With DFT-r2SCAN, we obtain for Sc3MgC4 (Immm) a distance between nearest carbon atoms of 1.42 Å, a shortest Mg–C distance of 2.28 Å and a shortest Sc–C distance of 2.33 Å.